- CoSi2 deposited on AlGaAs2 (110): DFT (r2SCAN) interfacial energy per unit area (γ_int) 1.44 J m-2
- InP0.4375As0.5625/In0.75Ga0.25As0.625P0.375 heterostructure, (001) orientation, at the in-plane lattice constant of InP: HSE06+SOC electron barrier from InP0.4375As0.5625 into In0.75Ga0.25As0.625P0.375 0.0115 eV, hole barrier from InP0.4375As0.5625 into In0.75Ga0.25As0.625P0.375 0.0416 eV, calculated band gap E_g of InP0.4375As0.5625 0.767 eV, calculated band gap E_g of In0.75Ga0.25As0.625P0.375 0.820 eV
- HfS2 on MoSeS: r²SCAN+rVV10 with HSE06 band edges electron barrier from MoSeS into HfS2 -0.505 eV
- hexagonal Hf (10-10) on a cubic BaS (100) substrate: r²SCAN+rVV10 (remark: this method failed a lab check: work of separation) interfacial work of separation 1.16 J m-2
- Pm-3m HfRu(110) on P4/mmm Ba2Nb5O9(001): r²SCAN+rVV10 interfacial work of separation 1.92 J m-2, minimum distance across the interface d_min 2.23 angstrom, contact potential difference Φ(HfRu) − Φ(Ba2Nb5O9) 1.41 eV
- L12 HfIr3 (100) on an orthorhombic antiperovskite Ba3GeO (010) substrate: r²SCAN+rVV10 minimum distance across the interface d_min 2.29 angstrom, interfacial dipole shift 2.68 eV
- Si/Sn0.125Si0.875 heterostructure, (001) orientation, at the in-plane lattice constant of Si0.6875Ge0.3125: HSE06+SOC electron barrier from Si into Sn0.125Si0.875 0.164 eV, hole barrier from Si into Sn0.125Si0.875 -0.330 eV, calculated band gap E_g of Si 0.918 eV, calculated band gap E_g of Sn0.125Si0.875 0.752 eV
- β-Al0.25In0.5Ga1.25O3/β-In0.25Ga1.75O3 on β-In0.25Ga1.75O3(010): a dielectric-dependent hybrid+SOC electron barrier from β-Al0.25In0.5Ga1.25O3 into β-In0.25Ga1.75O3 0.0398 eV, calculated band gap E_g of β-Al0.25In0.5Ga1.25O3 4.57 eV, calculated band gap E_g of β-In0.25Ga1.75O3 4.75 eV
- rock-salt MgO (100)/hexagonal GaS (0001): r²SCAN+rVV10 with HSE06 band edges hole barrier from MgO into GaS -0.307 eV, electron barrier from GaS into MgO 4.11 eV
- perovskite YCrO3 (110) on an orthorhombic BaCO3 (100) substrate: r²SCAN+rVV10 interfacial work of separation 1.45 J m-2, minimum distance across the interface d_min 1.98 angstrom, interfacial dipole shift 0.426 eV
- Rh(001) on LiNbO3(11−20) (lithium niobate structure): r²SCAN+rVV10 separation between the metal and substrate slabs 1.55 angstrom
- monoclinic ZrSe3 (001) on a hexagonal BN (0001) substrate: r²SCAN+rVV10 interfacial work of separation 0.314 J m-2, minimum distance across the interface d_min 3.50 angstrom, interfacial dipole shift 0.177 eV
- monoclinic Cu2GeS3 (010) on a cubic Y2Ti2O7 (110) substrate: r²SCAN+rVV10 interfacial work of separation 0.874 J m-2, minimum distance across the interface d_min 1.81 angstrom, interfacial dipole shift 1.05 eV
- Pd (111)–corundum-structured Al2O3 (0001) interface: r²SCAN+rVV10 with HSE06 band edges n-type Schottky barrier 5.84 eV
- ZrO2/Mo3Sc interface: r²SCAN with HSE06 band edges (remark: a learned potential made the glass; doubtful) p-type Schottky barrier 4.21 eV
- trigonal Nd2O2S (01-11) on a cubic Si (100) substrate, coincidence cell 3: r²SCAN+rVV10 interfacial work of separation 1.08 J m-2, minimum distance across the interface d_min 1.71 angstrom, interfacial dipole shift -1.64 eV
- bilayer FeCoTe4: r²SCAN+rVV10 (remark: this method failed a lab check: work of separation) work of adhesion 0.543 J m-2
- CoMnNiSn (space group P4/nmm, no. 129): DFT (r2SCAN) mean atomic volume 13.5 Å³/atom
- As2O8Sr3 (space group R-3m, no. 166): DFT (r2SCAN) misfit strain for the best symmetry-preserving match to 4H-SiC(0001) 4.6 %, area of the smallest cell lattice-matched to 4H-SiC(0001) to within 2% 107 Å², ε_misfit on 4H-SiC(0001) (best simple match with symmetry retained) 4.6 %, ε_misfit on 4H-SiC(0001) (best simple lattice match) 4.6 %
- Pnma CaTiO3(100) on Fm-3m PbS(110): r²SCAN+rVV10 interfacial work of separation 0.519 J m-2, minimum distance across the interface d_min 2.57 angstrom, interfacial dipole shift -0.0469 eV
- Fd-3m ZrMo2(111) on P4/mmm CoPt(101): r²SCAN+rVV10 interfacial work of separation 4.92 J m-2, minimum distance across the interface d_min 2.62 angstrom, contact potential difference Φ(ZrMo2) − Φ(CoPt) -0.345 eV
- rhombohedral Ni3S2 (01-12) on an orthorhombic P2O5 (100) substrate: r²SCAN+rVV10 (remark: this method failed a lab check: work of separation) interfacial work of separation 0.120 J m-2
- fcc Pb (110) on a fcc Cu (110) substrate, coincidence cell 3: r²SCAN+rVV10 interfacial work of separation 1.96 J m-2, minimum distance across the interface d_min 2.76 angstrom, contact potential difference Φ(Pb) − Φ(Cu) -0.762 eV
- β-Ba2TiO4 (10-1) on a cubic Ho2O3 (110) substrate: r²SCAN+rVV10 interfacial work of separation 1.42 J m-2, minimum distance across the interface d_min 2.20 angstrom, interfacial dipole shift -0.765 eV